When Mn2STe (space group No. 122) is calculated with r2SCAN+rVV10 (remark: not the ground state), the largest local magnetic moment (spin contribution) is 4.471 μ_B. We ran r²SCAN on nine-layer rhombohedral BaRuO3 (-0.75% uniaxial strain along [1-100]) and found that its DOS near EF (about ±0.4 eV) is 0.588 states/eV per atom, its strain-induced change in total energy is 0.425 meV per atom and its stress along the uniaxial loading direction (positive for tension) is -1.104 GPa. We ran r²SCAN on ScB12 (space group No. 225) and found that its unit-cell edge length a is 7.403 Å, its mass density is 2.860 g/cm3, its average nearest-neighbor distance is 1.771 Å, its minimum distance from Sc to its nearest neighbors is 2.750 Å and its first-shell Sc bond distance (max.) is 2.750 Å. When it is measured, a = 7.422 Å (UB12 type, X-ray powder diffraction) and the density is 2.836 g/cm³ (cubic, X-ray density). When Sr2AlGaSn2H2 (space group No. 156) is calculated with MACE-MPA-0 (machine-learned potential), the elastic stiffness constant C44 is 30.92 GPa, the Poisson's ratio νH in the Hill approximation is 0.238, the longitudinal wave velocity of the polycrystalline aggregate is 4.035 km s⁻¹, the polycrystalline shear wave velocity is 2.365 km s⁻¹ and the elastic-constant Debye temperature TD is 278.5 K. We ran r²SCAN on BaCdZn2 (space group No. 160) and found that its calculated bandgap is 0.00 eV. We ran LDA on C3H8ClNO4 (space group P21/c) (at 1 GPa) and found that its calculated smallest direct gap is 6.606 eV. We ran r2SCAN+D3(BJ) on HfSnPtSe6 (space group No. 156) and found that its atomic volume is 24.3 Å³ per atom. We ran r2SCAN+rVV10 on cubic perovskite PbSnO3 (space group No. 221) and found that its median optical transition energy is 6.452 eV. When Sr2CoO2ClI (space group No. 107) is calculated with PET-OMat-S (machine-learned potential), the elastic stiffness constant C44 is 9.79 GPa, the Poisson's ratio νH in the Hill approximation is 0.267, the longitudinal wave velocity of the polycrystalline aggregate is 3.573 km s⁻¹, the polycrystalline shear wave velocity is 2.015 km s⁻¹ and the elastic-constant Debye temperature TD is 239.5 K. When Mg2In3GaO8 (space group R-3m) is calculated with r2SCAN0, the calculated bandgap is 4.87 eV. We ran HSE on V2WFe (space group No. 225) and found that its atomic volume is 12.9 Å³ per atom. When Zr3TiBi4 (space group No. 156) is calculated with rSCAN, the atomic volume is 26.0 Å³ per atom. We ran r²SCAN on red lead (Pb3O4) (-2% biaxial strain in the (100) plane) and found that its effective mass of electrons is 0.39 m_0. We ran r²SCAN on wurtzite MgTe (space group P63mc) (+3.6% shear strain between [1-100] and [11-20]) and found that its calculated bandgap is 3.07 eV. Measurements on unstrained MgTe (β, wurtzite, P63mc) find a band gap of 3.49 eV (direct). We ran GGA-PBEsol on Nb3WS6 (space group No. 146) and found that its enthalpy of formation is -0.96 eV atom⁻¹. When CaCrRh2 (space group No. 123) (at 12 GPa) is calculated with HSE, the total magnetic moment per atom is 0.74 μ_B/atom. We ran r²SCAN on CuAl8 (space group No. 139) and found that its mass density is 3.356 g/cm3, its average nearest-neighbor distance is 2.743 Å, its unit-cell edge length a is 8.380 Å, its lattice parameter c is 3.937 Å and its mean Cu-site bond distance (CN = 12) is 2.756 Å. When Cd3HgSe4 (space group No. 6) (-1.2% biaxial strain in the (100) plane) is calculated with r²SCAN, the atomic volume is 28.7 Å³ per atom. We ran MS0 on Ir12Co2Ni (space group No. 87) and found that its calculated bandgap is 0.00 eV. When Cd3HgTe4 (space group No. 42) (+0.75% uniaxial strain along [110]) is calculated with evGW0@r2SCAN, the calculated smallest direct gap is 1.081 eV. In the lab, Cd0.75Hg0.25Te (alloy, F-43m) shows an optical gap of 1.15 eV (film, electrodeposited as x = 0.72, annealed at 300 C with Hg loss, optical absorption). When RbAgBr3 (space group No. 87) (+2% uniaxial strain along [100]) is calculated with PET-MAD-S 1.6 (machine-learned potential), the strain-induced change in total energy is 0.373 meV per atom and the stress along the uniaxial loading direction (positive for tension) is 0.275 GPa. We ran r²SCAN on Fe4CoPd3B4 (space group Amm2) and found that its enthalpy of formation is -0.07 eV atom⁻¹. When Cs3MoO3Br3 (space group No. 146) is calculated with AM05, the calculated smallest direct gap is 2.785 eV. When BaBiSbO6 (space group No. 149) is calculated with PBEsol+D3(BJ) (remark: doubtful), the hole effective mass (harmonic mean over directions) is 3.452 m_0.